DFT results

| formula | symmetry | case | method | remark | formation energy [eV] |
|---|---|---|---|---|---|
| In4P3Sb | P1 | neutral In vacancy (site 2 of 4), 32-atom cell, from the pure elements | r2SCAN meta-GGA | - | 2.65 |
| tetragonal Cr1 Ir2 Zn1 | P4/mmm, No. 123 | neutral vacant chromium site, 32-atom cell, from the pure elements | r2SCAN meta-GGA | - | 2.68 |
| orthorhombic Ag1 O3 Ru1 | Pmmm, No. 47 | neutral oxygen self-interstitial, 30-atom cell, from the pure elements | HSE06 hybrid DFT | doubtful: it includes the strain energy of another functional's geometry | 2.22 |
| Nb3Cu | P4/nmm | neutral O interstitial, 32-atom cell, Cu-rich | DFT (PBEsol) | - | -2.84 |
| monoclinic C1 Ge4 Si11 | Cm, No. 8 | neutral vacant silicon site (site 3 of 11), 32-atom cell, from the pure elements | HSE06 hybrid DFT | doubtful: it includes the strain energy of another functional's geometry | 2.29 |
| rhombohedral Fe1 Hf2 Mn3 | R-3m, No. 166 | neutral manganese-on-hafnium antisite defect, 24-atom cell, from the pure elements | DFT (PBEsol) | - | 1.35 |
| orthorhombic Nb1 O10 Ta2 V1 | Amm2, No. 38 | neutral vacant oxygen site (site 2 of 6), 28-atom cell, from the pure elements | r2SCAN meta-GGA | - | 4.06 |
| GaAlNP | Cm | neutral Ga vacancy (next to 2 N), 36-atom cell, from the pure elements | mBEEF | doubtful: it includes the strain energy of another functional's geometry | 3.24 |